With r²SCAN+rVV10, we obtain for GdKSe$_4$ [P4/nbm] a formation energy of -1.36 eV/atom.

With r²SCAN+rVV10, we obtain for BaSrMgTe3 [Pnma] a hole mass (along c) of 0.76 m_e, a hole mass (along a) of 0.98 m_e and a hole mass (along b) of 1.6 m_e.